{"compound": "MoS2", "system": "recoiling Mo atom, 2H polytype, bonded to 6 S, 150-atom cell at 0 K, at r2SCAN+rVV10's lattice, kicked about 3° off [0001], 48° from pointing at a bonded neighbour, on a line that passes 0.2 Å from the S atom 4.7 Å ahead, one trajectory after a recoil of 15.7 eV", "method": "r²SCAN molecular dynamics", "time of the highest potential energy [fs]": 117.2, "distance of the struck atom from its site (at the highest potential energy) [Å]": 2.84, "closest Mo-Mo approach in the cell [Å]": 2.88, "closest Mo-S approach in the cell [Å]": 1.97, "closest S-S approach in the cell [Å]": 2.50}
{"compound": "AlSb", "space_group": "No. 216", "system": "primary Sb recoil, bonded to 4 Al, 144-atom cell at 0 K, kicked along [-0.2 -1 -0.57], 29° from pointing at a bonded neighbour, on a line that passes 1.3 Å from the Al atom 2.3 Å ahead, one trajectory after a recoil of 17.2 eV", "method": "r²SCAN molecular dynamics", "time of the highest potential energy [fs]": 224.8, "distance of the struck atom from its site (at the highest potential energy) [Å]": 3.48, "closest Al-Al approach in the cell [Å]": 2.55, "closest Al-Sb approach in the cell [Å]": 2.10, "closest Sb-Sb approach in the cell [Å]": 2.34}
{"compound": "SiC", "space_group": "P63mc", "system": "recoiling C atom, 4H polytype, on one of the polytype's inequivalent sites, bonded to 4 Si, 192-atom cell at 0 K, kicked about 3° off [10-10], 59° from pointing at a bonded neighbour, on a line that passes 0.7 Å from the Si atom 3.5 Å ahead, one trajectory after a recoil of 32.6 eV", "method": "r²SCAN molecular dynamics", "time of the highest potential energy [fs]": 36.7, "distance of the struck atom from its site (at the highest potential energy) [Å]": 4.34, "closest C-C approach in the cell [Å]": 1.19, "closest C-Si approach in the cell [Å]": 1.29, "closest Si-Si approach in the cell [Å]": 2.18}
{"compound": "GaP", "space_group": "No. 216", "system": "primary P recoil, bonded to 4 Ga, 144-atom cell at 0 K, kicked about 3° off [100], 52° from pointing at a bonded neighbour, on a line that passes 1.8 Å from the Ga atom 4.2 Å ahead, one trajectory after a recoil of 13.1 eV", "method": "r²SCAN molecular dynamics", "time of the highest potential energy [fs]": 78.6, "distance of the struck atom from its site (at the highest potential energy) [Å]": 3.34, "closest Ga-Ga approach in the cell [Å]": 2.51, "closest Ga-P approach in the cell [Å]": 1.95, "closest P-P approach in the cell [Å]": 2.01}